Computed values

In4AlP3Sb2 (No. 44) was studied in PBEsol, where its shear modulus (Hill average) equals 27.50 GPa, its Young's modulus (Hill average) equals 71.21 GPa, its Poisson's ratio (Hill average) equals 0.295, its Vickers hardness (empirical estimate) equals 4.152 GPa, its longitudinal speed of sound in a polycrystal equals 4.378 km/s and its transverse speed of sound in a polycrystal equals 2.361 km/s.